Calculated properties

- Ca2Cu3InGa4 [#115], Ga_Ca⁰ center, 30-atom host supercell: DFT (PBEsol) density of states N(E) averaged over approximately EF ± 0.4 eV 0.420 states/eV per atom
- Y2Sc4As3Te3 [#2]: r²SCAN+D3(BJ)-ATM+SOC (remark: doubtful: it includes the strain energy of another functional's geometry) formation enthalpy -1.62 eV per atom
- tetragonal Sn2Rh [I4/mcm], Re-on-Sn substitution, site fraction 1/16: DFT (LDA) (remark: doubtful: it includes the strain energy of another functional's geometry) substitution energy 3.21 eV
- MgPbBr4 [#10], sheet, 2-layer: r²SCAN+rVV10 average electron effective mass 0.38 m0
- Fr2TaCl6 [#225], Br_Cl center, site fraction 1/24: OFR2 (remark: doubtful: it includes the strain energy of another functional's geometry) substitution energy 0.35 eV
- Sr2PdAg [#123], Mg_Sr center, site fraction 1/16: r²SCAN+SOC (remark: doubtful: it includes the strain energy of another functional's geometry) substitution energy 0.42 eV
- 2H-NbS2: rev-vdW-DF2 density of states N(E) averaged over approximately EF ± 0.4 eV 0.718 states/eV per atom
- Ru2CoNiAl4 [#139], (100) surface, film thickness 8.3 Å: HISS calculated energy gap 0.00 eV
- CdHgZnS3 [#25]: hybrid DFT (HSE06) calculated max. energy gap near EF 1.673 eV, calculated ε(lowest unoccupied) − ε(highest occupied) 1.673 eV
- Sc2Pt4AlGe [#38], (010) surface, film thickness 8.8 Å: DFT (PBEsol) surface energy σ 1.84 J m⁻²
- LaPdAg2In4 [#166], V_Pd⁰ center, 32-atom host supercell: DFT (r2SCAN) average nearest-neighbor outward relaxation at the defect site -0.016 angstrom, largest atomic shift in the host crystal 0.067 angstrom
- CaZnIn [#62]: MS-B86bl density of states N(E) averaged over approximately EF ± 0.4 eV 0.410 states/eV per atom
- spinel CdIn2O4, Sb_In center, site fraction 1/8: hybrid DFT (HSE06) calculated max. energy gap near EF 1.474 eV, calculated ε(lowest unoccupied) − ε(highest occupied) 0.828 eV
- PdTl2 [I4/mcm]: PET-OMat-S (machine-learned potential) formation enthalpy -0.13 eV per atom
- K4Ag2SbBi [#38], V_Bi⁰ center, 32-atom host supercell: MS1 (remark: doubtful: the moment doesn't fit the electron count, so bands are partly filled on this k-mesh) calculated max. energy gap near EF 0.740 eV, calculated ε(lowest unoccupied) − ε(highest occupied) 0.000 eV
- Pt5Ag3 [#65], V_Pt⁰ center (site 3 of 3), 32-atom host supercell: hybrid DFT (HSE06) density of states N(E) averaged over approximately EF ± 0.4 eV 0.555 states/eV per atom
- ThZn4 [I4/mmm]: optPBE-vdW (remark: doubtful: it includes the strain energy of another functional's geometry) formation enthalpy -0.29 eV per atom
- CrGaF4 [#15], Zn_Ga center, site fraction 1/6: DFT (r2SCAN) (remark: doubtful) calculated max. energy gap near EF 1.293 eV, calculated ε(lowest unoccupied) − ε(highest occupied) 0.000 eV
- W3CrCN3 [#156], N_i⁰ center, 32-atom host supercell: DFT (PBEsol) density of states N(E) averaged over approximately EF ± 0.4 eV 0.447 states/eV per atom
- MgScPt [#62], V_Pt⁰ center, 24-atom supercell, referenced to the pure elements: DFT (LDA) (remark: doubtful: it includes the strain energy of another functional's geometry) formation energy 3.04 eV
- CoIn2, (101) film, about 8 Å thick, with Fe for the outermost Co: DFT (r2SCAN) (remark: doubtful: the cells may be in different spin or electronic states, so their differences needn't come from the stated change) density of states N(E) averaged over approximately EF ± 0.2 eV 0.581 states/eV per atom
- KInGe2O6 [#15], (001) surface, film thickness 8.2 Å: DFT (PBEsol) ionisation energy 5.69 eV
- orthorhombic Cu3AsS4, Mn_As center, site fraction 1/4: DFT (r2SCAN) a 7.368 angstrom, lattice parameter b 6.386 angstrom, lattice parameter c 6.128 angstrom, ⟨dNN⟩ (dopant site, 4-fold coordination) 2.250 angstrom, lattice volume change on a per-atom basis -0.404 %
- bcc V, Zn_V center, site fraction 1/32: r²SCAN+D3(BJ)-ATM density of states N(E) averaged over approximately EF ± 0.4 eV 1.442 states/eV per atom